First-principles data

[harmonic transition-state theory on r²SCAN+rVV10//rev-vdW-DF2] NiCl2* → NiCl* + Cl* on Si-terminated NiSi2(111) with 15.6 Si/nm² preadsorbed, surface cell area 1.15 nm² (remark: the same calculation in rev-vdW-DF2 missed its lab check on clean surfaces' barriers; an adsorbed state may be short-lived; it may split as it lands): log₁₀ of the forward rate constant k_f (s⁻¹) at 200 °C = 11.9, log₁₀ of the forward rate constant k_f (s⁻¹) at 300 °C = 12.0, log₁₀ of the forward rate constant k_f (s⁻¹) at 400 °C = 12.1